{"compound": "H3Si-OSiH3 + HF + CH3OH reaction", "method": "MP2 (Psi4, basis: jun-cc-pV(Q+d)Z)", "barrier [eV]": 0.086, "reaction energy [eV]": -0.167}
{"compound": "reaction in which F2(HO)Si–CF3 eliminates CF2", "method": "OrbMol (a learned potential, on PBE0 structures)", "barrier [eV]": 1.149, "reaction energy [eV]": 0.492}
{"compound": "COF2 leaving HF2Si-OCF3", "method": "MP2 (Psi4, basis: jun-cc-pV(Q+d)Z)", "barrier [eV]": 1.308, "reaction energy [eV]": -0.274}
{"compound": "reaction in which (H3C)3Si–CF2CF3 eliminates C2F4", "method": "ωB97M-V (PySCF, def2-TZVPD, basis: def2-QZVPPD)", "barrier [eV]": 2.449, "reaction energy [eV]": 0.193}
{"compound": "reaction in which (H3C)2(H3SiO)Si–CF3 eliminates CF2", "method": "MP2 (PySCF)", "barrier [eV]": 1.564, "reaction energy [eV]": 0.745}
{"compound": "F3Si–OH + 2 HF", "method": "MP2 (Psi4)", "barrier [eV]": 0.044, "reaction energy [eV]": -0.270}
{"compound": "reaction in which (H3SiO)3Si–OCH2F eliminates CH2O", "method": "MP2 (PySCF)", "barrier [eV]": 1.571, "reaction energy [eV]": 0.028}
{"compound": "HF2Si-OH + HF + CH3OH reaction", "method": "OrbMol (a learned potential, on PBE0 structures)", "barrier [eV]": -0.324, "reaction energy [eV]": -0.338}